CsPb10ScHfO24 in Cm by r²SCAN+rVV10 => density 7.60 g/cm³, E_compound − E_competing phases 68 meV per atom, atomization energy per atom 4.43 eV/atom
Ti2ReGa5 in #123 by r2SCAN => density 8.65 g/cm³, E_compound − E_competing phases 71 meV per atom, atomization energy per atom 4.18 eV/atom, DOS at EF 0.43 per eV per atom
Na17Li3H2(CH3)2(CN2)8 in #1 by r²SCAN+rVV10 => density 2.01 g/cm³, E_compound − E_competing phases 48 meV per atom, atomization energy per atom 4.14 eV/atom
MnCo2Ni2Al5 in #166 by r2SCAN => density 5.84 g/cm³, E_compound − E_competing phases 52 meV per atom, atomization energy per atom 4.50 eV/atom, DOS at EF 0.32 per eV per atom